DFT results

Pt<sub>2</sub>CdSi (Pmmn)
functional: DFT (r2SCAN)
interband ε2 (3 eV): 11
interband ε2 (5 eV): 6.9

CrMnIr<sub>6</sub> (P4/mmm)
functional: DFT (r2SCAN)
interband ε2 (0.5 eV): 125
interband ε2 (0.75 eV): 72
interband ε2 (1 eV): 55
interband ε2 (1.25 eV): 52
interband ε2 (1.5 eV): 36
interband ε2 (2 eV): 43